First-principles data

crystal; space group; system; functional; result
MgIn2Ga2O7; P63mc; -; HSE06; calculated band gap 3.5 eV
Ca6Mg2O; Fm-3m; -; r2SCAN; energy of formation -0.7 eV per atom
GeO6TaY; P312; -; HSE06; "calculated least direct gap 5.29 eV; calculated band gap with spin-orbit coupling 5.11 eV"
MgNi3B2; P6222; -; r2SCAN; "phonon-limited resistivity at 300 K along the best direction in r2SCAN 22.71 μΩ cm; ratio of the highest to the lowest resistivity by direction in r2SCAN 1.95; phonon-limited resistivity at 77 K by Ziman's formula in r2SCAN 3.32 μΩ cm; rise of the phonon-limited resistivity with temperature at 300 K 0.434 % per K; Drude lifetime of the electrons at 300 K in r2SCAN 48.0 fs; plasma energy in r2SCAN 1.74 eV"
NaI; P63/mmc; (0001) surface; r2SCAN; surface energy 0.1 J/m²
MoZr4; C2/m; -; r2SCAN; "width of the hyperbolic range of photon energy 0.00 eV; chroma C* 4; lightness L* 80; redness a* 2; yellowness b* 4; least plasma energy over polarisations 3.41 eV"
CsGe2Cl5; Pmn21; -; r2SCAN+rVV10; "density 3.11 g/cm³; energy above competing phases 17 meV/atom; cohesive energy 3.28 eV/atom"
orthorhombic platinum monogermanide; -; (001) face; r2SCAN; work function 4.8 eV
O6SnSrTi2; Amm2; -; r2SCAN; "shear modulus 47 GPa; Young's modulus 118 GPa"
Bi2MoTe2; Pmm2; -; r2SCAN+rVV10; volume 29 Å³ per atom
AsNa4Sc; P4/nmm; -; r2SCAN; energy of formation -0.5 eV per atom
Ga3In2O7; P6_3/mmc; -; r2SCAN; "contrast of the reflectance between polarisations at 633 nm 9 points; mean ε2 of the transitions between bands from 800 to 2500 nm 4.3; mean absorption of a small sphere in water from 700 to 1350 nm 39.7 μm² per μm³; mean absorption of a small sphere in water from 400 to 700 nm 1.8 μm² per μm³"
CaLa2S2Si2; R-3m; -; r2SCAN with the coupling to phonons; Sommerfeld coefficient γ in r2SCAN 6.79 mJ/(mol K²)
KLuO2; R-3m; -; r2SCAN; net moment 0.0 μB per atom
AuP3Si2; Cc; (101) face; r2SCAN; surface energy 0.6 J/m²
OsSb3Ta; P-4c2; -; r2SCAN with the gap of HSE06, with independent particles; "film's extinction coefficient k at 193 nm 2.99; film's refractive index n at 193 nm 1.65; thickness for an optical density of 3 at 193 nm 35 nm"